Computed values

Calculations on Na3CoPt2Sn3 in P-62m (face: (0 0 1)) with r2SCAN+rVV10, with faces that a learned potential relaxed and DFT didn't yield an E_form of a 5 nm particle from MLFF-relaxed slabs not re-relaxed in DFT of -0.079 eV/atom.